{"compound": "InCdPbBr5", "space_group": "C2/c", "method": "r²SCAN+rVV10", "mean Bader basin volume V_Bader of Pb [Å^3]": 25.6, "mean Bader basin volume V_Bader of Cd [Å^3]": 21.4, "mean Bader basin volume V_Bader of In [Å^3]": 33.7, "mean Bader basin volume V_Bader of Br [Å^3]": 40.7}
{"compound": "Zn3Ag8Sr3", "space_group": "C2/m", "method": "r2SCAN", "silver 4d occupation number per atom": 9.9, "mean energy of the filled silver 4d states measured from the Fermi level [eV]": -4.99, "zinc 3d occupation number per atom": 10, "mean energy of the filled zinc 3d states measured from the Fermi level [eV]": -7.48}
{"compound": "C5H5NO4S", "space_group": "P212121", "method": "r²SCAN+rVV10", "energy above the convex hull [meV per atom]": 194, "crystal binding energy relative to isolated atoms [eV per atom]": 4.88, "calculated density [g/cm3]": 1.93}
{"compound": "LaTlNa2Br6", "space_group": "R3", "method": "r²SCAN+rVV10", "theoretical energy gap [eV]": 3.8}
{"compound": "LaGaBi2", "space_group": "P6/mmm", "method": "r²SCAN+rVV10", "Fermi-level DOS projected onto La 5d orbitals (per eV per La atom)": 0.12, "Fermi-level DOS projected onto La 4f orbitals (per eV per La atom)": 0.053, "Fermi-level DOS projected onto Ga 4s orbitals (per eV per Ga atom)": 0.046, "Fermi-level DOS projected onto Ga 4p orbitals (per eV per Ga atom)": 0.22, "Fermi-level DOS projected onto Bi 6s orbitals (per eV per Bi atom)": 0.020, "Fermi-level DOS projected onto Bi 6p orbitals (per eV per Bi atom)": 0.28}
{"compound": "Zn8Ni4Y", "space_group": "I4/mmm", "method": "r2SCAN", "bulk modulus B [GPa]": 126}
{"compound": "Co3Si", "space_group": "Fm-3m", "method": "r2SCAN", "volume-normalised absorption cross-section of a small spherical particle in water over 400–700 nm [μm²/μm³]": 16, "volume-normalised absorption cross-section of a small spherical particle in water over 700–1350 nm [μm²/μm³]": 8.4}
{"compound": "In3RhLa8", "space_group": "P63mc", "method": "r2SCAN", "volume per atom [Å³/atom]": 32}
{"compound": "MgNiO2", "space_group": "R-3m", "method": "r²SCAN+U shifted to the HSE06 gap", "refractive index for 589 nm light polarised normal to the c axis": 1.92, "refractive index nc at 589 nm": 1.93}
{"compound": "FeLiK2H6", "space_group": "P-3m1", "method": "r2SCAN", "absolute value of the nuclear quadrupole coupling constant of hydrogen [MHz]": 0.057, "maximum hydrogen nuclear quadrupole resonance (NQR) frequency [MHz]": 0.046}
{"compound": "ZnVHf2", "space_group": "P4/mmm", "method": "r2SCAN", "CIELAB lightness": 76, "a*": 2, "b*": 2, "C*ab": 3}
{"compound": "Nb2YBa3O9", "space_group": "P-3m1", "method": "r2SCAN", "mean Bader basin volume V_Bader of Ba [Å^3]": 22.5, "mean Bader basin volume V_Bader of Y [Å^3]": 11.8, "mean Bader basin volume V_Bader of Nb [Å^3]": 9.4, "mean Bader basin volume V_Bader of O [Å^3]": 13.6}